DFT results

We ran r2SCAN+U on Np2O7Tl2 [No. 12] and found that its total magnetic moment per atom is 0.00 μB per atom.
When AgCl6RbY [No. 5] is calculated with r2SCAN+rVV10, the mean energy of the filled chlorine 3p states measured from the valence band edge is -1.88 eV.
When C14H28CoN2O16P4 [P-1] is calculated with r2SCAN+rVV10, the elastic stiffness constant C24 is -0.8 GPa, the elastic stiffness constant C25 is 1.5 GPa, the elastic stiffness constant C26 is 3.8 GPa, the elastic stiffness constant C34 is -8.1 GPa, the elastic stiffness constant C35 is 0.5 GPa and the elastic stiffness constant C36 is 0.6 GPa.
We ran r2SCAN on BaO2SrTe2Zn2 [No. 156] and found that its conduction-band effective mass parallel to the ab plane is 0.19 m₀ and its electron m* (∥ c) is 0.36 m₀.